Calculated properties

We ran r2SCAN+rVV10 on a free-standing (100) film of 5 cation layers cut from rock salt (Fm-3m) ZnO (bare) (remark: not checked against measurements) and found that its surface energy γ (mean of both faces) is 1.1 J/m², its energy relative to bulk wurtzite (P63mc) is 393.3 meV per cation, its energy of the crystal that it was cut from relative to the bulk wurtzite (P63mc) phase is 148.0 meV per cation and its magnitude of the vacuum-level step across the film is 0.01 eV.

We ran LDA on r2SCAN+rVV10 geometries on a free-standing (110) film of 9 cation layers cut from rock salt (Fm-3m) MgO (bare) (remark: not checked against measurements) and found that its surface energy γ (mean of both faces) is 2.5 J/m², its energy relative to the bulk rock salt (Fm-3m) phase is 438.4 meV per cation and its magnitude of the vacuum-level step across the film is 0.00 eV.

We ran r2SCAN+rVV10//rev-vdW-DF2 on the (301) facet of diplatinum silicide [I4/mmm] (outer planes as cut: Pt/Pt/Si/Pt at depths of 0.0/0.6/1.0/1.3 Å, axes: 4.0 × 4.0 × 6.0 Å) (remark: not checked against measurements) and found that its surface energy γ (at mid-range chemical potentials) is 2.5 J/m².

We ran PBEsol on r2SCAN+rVV10 geometries on a free-standing (100) film of 3 cation layers cut from antipolar orthorhombic (Pbca) HfO2 (indexed on a 10.0 × 5.2 × 5.0 Å cell, bare) (remark: not checked against measurements; it may have no barrier to the lower form; only metastable) and found that its surface energy γ (mean of both faces) is 2.3 J/m², its relative energy ΔE referenced to monoclinic P21/c bulk is 1279.3 meV per cation and its magnitude of the vacuum-level step across the film is 0.23 eV.